Simulation summary

vacant O site near the interface of the HfO₂/SiO₂ stack on the (001) face of Si, 2.6 Å into the amorphous SiO2 from interface 4, the lower (001) face of Si against SiO2, at a site bonded to 2 Si, Fermi level at the VBM of Si, against O2 molecules by HISS (remark: one site in one model; not converged with the cell's size; not checked against measurements) -> ΔEf, charge state +2 7.16 eV, ΔEf, charge state +1 6.77 eV
cyclic adsorbate cyclo[C(CHCH₂)CHCHCHCH] on an Ir(211) slab by r²SCAN+rVV10//rev-vdW-DF2 (remark: the same calculation in rev-vdW-DF2 missed its lab check) -> formation energy (reference species: CH₄(g), H₂(g)) 5.05 eV